Computed values

Crystal  Symmetry  Method  Remark  Mixing energy relative to BeTe and BeSe in the F-43m structure [meV atom⁻¹]
Be4TeSe3  No. 215  rSCAN  -  34.78
Be4Te3Se  P-43m  DFT (LDA)  doubtful: it includes the strain energy of another functional's geometry  24.09
Be2TeSe  No. 115  PET-OMAD-S+D3(BJ) (machine-learned potential)  -  37.45